Crystal & Space group & System & Functional & Remark & Result \\
\hline
Na2CdGe2Se6 & Cc, No. 9 & Mn_i defect & r2SCAN+rVV10 & with the framework broken & binding energy of an extra manganese atom to the host lattice 0.08 eV \\
6H-Ba4Ta2O9 & P6_3/m, No. 176 & Mn_i defect & r2SCAN meta-GGA & - & binding energy of an extra manganese atom to the host lattice -3.16 eV; relaxation volume of one Mn interstitial 9.1 Å³; M_tot(host cell + one Mn atom) − M_tot(host cell) 3 μ_B \\
Ca2Pd9As3 & C2/c, No. 15 & Mn_i defect & r2SCAN meta-GGA & with the framework broken & binding energy of an extra manganese atom to the host lattice -0.36 eV \\
beta-trisilicon tetranitride & - & Mn_i defect & r2SCAN meta-GGA & - & binding energy of an extra manganese atom to the host lattice -4.92 eV; relaxation volume of one Mn interstitial 2.6 Å³; M_tot(host cell + one Mn atom) − M_tot(host cell) 3 μ_B \\
ordered InAs0.75P0.25 & Pmm2, No. 25 & Mn_i defect & r2SCAN+rVV10 & with one In atom pushed out of its site, may include the filling of a band, with the framework broken & binding energy of an extra manganese atom to the host lattice -2.12 eV \\
Ti2TaC2 & C2/c, No. 15 & Mn_i defect & r2SCAN meta-GGA & - & binding energy of an extra manganese atom to the host lattice -3.17 eV; relaxation volume of one Mn interstitial 9.4 Å³; M_tot(host cell + one Mn atom) − M_tot(host cell) 1.78 μ_B \\
Zr2GeN & P6_3/mmc, No. 194 & Mn_i defect & r2SCAN meta-GGA & with the framework broken & binding energy of an extra manganese atom to the host lattice -0.81 eV \\
ordered MgTe0.5Se0.5 & R3m, No. 160 & Mn_i defect & r2SCAN+rVV10 & may include the filling of a band & binding energy of an extra manganese atom to the host lattice -3.17 eV \\
MgMo2O7 (magnesium dimolybdate) & P2_1/c, No. 14 & Mn_i defect & r2SCAN meta-GGA & may include the filling of a band, with the framework broken & binding energy of an extra manganese atom to the host lattice -0.20 eV \\